Ba2TiSnO6 (Amm2), +2.4% uniaxial strain along [100] | WC | mh* (harmonic average over directions): 1.084 m0
SiGe (#8) | GFN1-xTB (tight binding) | GH: 39.14 GPa | VRH-averaged elastic modulus E: 100.5 GPa
ZnAl6SiN8 (Pm), +0.75% biaxial strain in the (010) plane | PBE | a-axis lattice constant: 5.061 Å | b: 6.268 Å | c-axis length: 5.426 Å | calculated density: 3.545 g/cm³ | average distance from each atom to its closest neighbor: 1.851 Å | smallest first-neighbour distance of zinc: 2.046 Å
In2AuSb3 (Cm), Imm2 order | RPBE | density of states within about 0.4 eV of the Fermi energy: 0.481 states/eV per atom
hafnium titanate (#31), +3.38% shear strain between [001] and [010] | PET-MAD-S 1.6+D3(BJ) (machine-learned potential) | strain energy per atom: 0.741 meV per atom | σ_shear: 0.424 GPa
GaBNP (P3m1), at 15 GPa | PBEsol | mean atomic volume: 11.1 Å³ per atom
IrCu (P-6m2) | MACE-MPA-0 (machine-learned potential) | C44: 67.06 GPa | polycrystalline Poisson's ratio ν (Hill average): 0.333 | polycrystalline longitudinal elastic wave velocity vl: 4.804 km s⁻¹ | polycrystalline transverse sound velocity: 2.404 km s⁻¹ | θD from the mean sound velocity: 338.4 K
anatase HfO2 (I41/amd) | LDA | theoretical energy band gap: 4.28 eV [measured: HfO2 (phase not stated): band gap 6.0 eV (gate oxide)]